Compound & Symmetry & Functional & Result \\
\hline
D88 Mo$_5$Si$_3$ & - & r²SCAN & worst-axis resistivity scaling figure of merit ρ$_0$ × λ 16.4 ×10⁻¹⁶ Ω m² \\
YSc$_6$Zr & P$\bar{6}$m2 & r²SCAN & smallest scandium–scandium separation d$_{min}$ 3.26 Å; nearest-neighbour bond length d(Sc–Zr) 3.27 Å; nearest-neighbour bond length d(Y–Sc) 3.31 Å \\
FeRh$_3$Ir & P2$_1$/m & r²SCAN & Fe 3d orbital occupancy per atom 6.4; Fe 3d-band center vs. E$_F$ (occupied states) -3.61 eV; Rh 4d orbital occupancy per atom 8.2; Rh 4d-band center vs. E$_F$ (occupied states) -3.04 eV; Ir 5d orbital occupancy per atom 7.9; Ir 5d-band center vs. E$_F$ (occupied states) -3.61 eV \\
WFe$_2$Pt & P4/mmm & r²SCAN & ε″ (interband, 3 eV) 22; ε″ (interband, 5 eV) 8.3 \\